Calculated properties

Ag5 Rh4 (space group I4/mmm)
functional: DFT-r2SCAN
E_form: 0.28 eV/atom

LaPd2Ga (space group R-3m), Zn substituting for Ga, 1 in 8
functional: DFT-PBEsol
substitutional energy: 0.43 eV

Hf1 Se5 Ta1 Te1 Zr1 (space group Cm)
functional: HSE06+D3(BJ)
average DOS within approximately ±0.4 eV of the Fermi level: 0.283 states/eV per atom
mixing energy relative to HfZrTaTe6 and HfZrTaSe6 in the Cm structure: 15.34 meV per atom

Ag1 Co2 Nb4 (space group Cmmm)
functional: r²SCAN+rVV10
average DOS within approximately ±0.4 eV of the Fermi level: 0.947 states/eV per atom
mixing energy relative to Nb4Co3 and Nb4Ag3 in the P6/mmm structure: 70.67 meV per atom

Br3 Cu2 Hg1 I1 (space group Cm), neutral antisite bromine on the iodine sublattice (Br_I), 35-atom cell, from the pure elements
functional: DFT-r2SCAN
energy of formation: -0.19 eV

Ge5 Ni4 Pd4 Si3 (space group Pm), aluminum at the nickel position (Al_Ni) (next to 5 Ge, 3 Ni, 1 Pd and 1 Si), 1 in 8
functional: DFT-HSE06
average DOS within approximately ±0.4 eV of the Fermi level: 0.236 states/eV per atom

VPt4 (space group C2/m), Mn substituting for V, 1 in 6
functional: DFT-PBEsol
average DOS within approximately ±0.4 eV of the Fermi level: 1.125 states/eV per atom
spin polarization near the Fermi level: -0.62 %
total spin magnetic moment of the cell: 1.998 Bohr magnetons
largest on-site spin moment: 3.295 Bohr magnetons

Ce2Pd2In (space group P4/mbm)
functional: DFT-PBEsol
remark: doubtful
spin polarization near the Fermi level: 31.03 %

Sn1 Te2 Zn1, sheet
functional: DFT-r2SCAN
cell parameter a: 4.293 angstrom
vertical distance between the top and bottom atoms: 5.058 angstrom

CoGaGe (space group P4/nmm), (100) surface, 7.8 Å film
functional: DFT-PBEsol
average DOS within approximately ±0.2 eV of the Fermi level: 0.610 states/eV per atom
largest on-site spin moment: 0.000 Bohr magnetons

β-AgAlO2, niobium at the aluminum position (Nb_Al), 1 in 8
functional: DFT-r2SCAN
cell parameter a: 5.404 angstrom
b: 6.853 angstrom
cell parameter along the c axis: 5.713 angstrom
⟨d⟩ from the doped site to its 4 NNs: 1.895 angstrom
relative change in volume per atom: 3.863 %

Nb4 Rh1 (space group R-3m)
functional: PET-OMat-S (machine-learned potential)
minimum optical phonon frequency ω_min at the Γ point (imaginary modes negative): 134.2 cm-1